Calculated properties

one adsorbed Ru atom on a (111)-oriented Pt substrate compressed by 3% along both in-plane directions by RPBE (remark: not checked against measurements) -> lowest hopping diffusion barrier 0.154 eV